First-principles data

We ran DFT (r2SCAN) on FeNiAl<sub>2</sub> (0 0 1) (space group P4/mmm) (top layer 2 Al, then FeNi) and found that its workfunction is 3.51 eV.
We ran DFT (r2SCAN) on MnCo<sub>6</sub>Al<sub>5</sub> (0 2 1) (space group Cmmm) (top layer half a plane of Al, then Co, Al, Co, Al, Co and Mn) and found that its workfunction is 4.33 eV.
We ran DFT (r2SCAN) on Ba<sub>6</sub>Ru<sub>3</sub>O<sub>14</sub> (10-10) (space group P3) (top layer O, then O and BaO) and found that its workfunction is 3.12 eV.
We ran DFT (r2SCAN) on UPdGa (11-21) (space group P-62m) (top layer PdGa, then U) and found that its workfunction is 3.79 eV.
When NdScSb (1 0 3) (space group I4/mmm) (top layer half a plane of Sc, then Sb) is calculated with r2SCAN+rVV10, the workfunction is 3.56 eV.
We ran DFT (r2SCAN) on the (310) surface of IrAs3 (space group Im-3) (ending in As over 2 As and 2 As) and found that its workfunction is 4.99 eV.
We ran DFT (r2SCAN) on Cu<sub>2</sub>HfIn (1 1 0) (space group Fm-3m) (top layer Cu<sub>2</sub>HfIn, then Cu<sub>2</sub>HfIn) and found that its workfunction is 4.62 eV.
We ran DFT (r2SCAN) on the (010) surface of Sc2CoSi2 (space group C2/m) (ending in Sc2CoSi2 over Sc2CoSi2) and found that its workfunction is 4.03 eV.
When the (10-1) surface of Ba2BiO4 (space group P1) (ending in half a plane of BiO2 over Ba) is calculated with DFT (r2SCAN), the workfunction is 3.12 eV.
We ran DFT (r2SCAN) on the (10-11) surface of EuAg5 (space group P6/mmm) (ending in EuAg2 over Ag) and found that its workfunction is 3.13 eV.
We ran r2SCAN+rVV10 on α-PtBi<sub>2</sub> (0 0 1) (top layer Bi, then Pt) and found that its workfunction is 4.27 eV.
When La<sub>5</sub>B<sub>2</sub>N<sub>6</sub> (0 0 1) (space group C2/m) (top layer half a plane of La, then N and La) is calculated with DFT (r2SCAN), the workfunction is 1.26 eV.
When Ti<sub>3</sub>TaC<sub>4</sub> (1 1 0) (space group Pm-3m) (top layer half a plane of Ti<sub>2</sub>C<sub>2</sub>, then TiTaC<sub>2</sub>) is calculated with DFT (r2SCAN), the workfunction is 3.77 eV.
When SrIrPdGaSn (1 0 0) (space group P4/nmm) (top layer SrIrPdGaSn, then SrIrPdGaSn) is calculated with DFT (r2SCAN), the workfunction is 3.65 eV.
When BaNi<sub>2</sub>Al<sub>5</sub> (1 0 3) (space group Immm) (top layer Ni, then BaAl<sub>5</sub>) is calculated with DFT (r2SCAN), the workfunction is 3.45 eV.
When the (111) surface of CuNiCr4Se8 (space group F-43m) (ending in Cr over Ni) is calculated with DFT (r2SCAN), the workfunction is 4.04 eV.
We ran DFT (r2SCAN) on the (112) surface of Ca5Si3 (space group I4/mcm) (ending in 2 Ca over Ca) and found that its workfunction is 2.34 eV.
When Fe<sub>5</sub>Co<sub>6</sub>Al (0 1 1) (space group Immm) (top layer Co, then Fe, Co, Fe and Co) is calculated with DFT (r2SCAN), the workfunction is 3.87 eV.
When La<sub>3</sub>B<sub>2</sub>N<sub>4</sub> (0 1 1) (space group Immm) (top layer La, then N) is calculated with DFT (r2SCAN), the workfunction is 2.80 eV.
We ran r2SCAN+rVV10 on the (11-1) surface of SrAs3 (space group C2/m) (ending in half a plane of As over As and As) and found that its workfunction is 4.41 eV.
When the (100) surface of YMg2Co (space group P-1) (ending in Mg over Y) is calculated with DFT (r2SCAN), the workfunction is 3.31 eV.
When Ca<sub>2</sub>Ir<sub>3</sub>Al<sub>9</sub> (0 0 1) (space group Cmcm) (top layer 2 Al, then Al) is calculated with DFT (r2SCAN), the workfunction is 4.49 eV.
When the (110) surface of antiperovskite Mn3SnN (space group Pm-3m) (ending in MnSnN over 2 Mn) is calculated with DFT (r2SCAN), the workfunction is 4.36 eV.
When LaRhAsN (0 0 1) (space group P4/nmm) (top layer La, then N) is calculated with DFT (r2SCAN), the workfunction is 1.40 eV.